ordered HgS0.5Se0.5 (P-4m2)
functional: Stillinger-Weber (force field)
volume: 26.6 Å³ per atom

LuOs2Si2 (I4/mmm)
functional: AM05+U
volume: 16.0 Å³ per atom